First-principles data

| Compound | Symmetry | Theory | Remark | Mixing enthalpy with respect to Cm InGa<sub>2</sub>AlO<sub>6</sub> and Cm InGa<sub>2</sub>ScO<sub>6</sub> [meV per atom] |
|---|---|---|---|---|
| In<sub>2</sub>Ga<sub>4</sub>ScAlO<sub>12</sub> | P1, #1 | DFT-r2SCAN | doubtful: it includes the strain energy of another functional's geometry | 6.117 |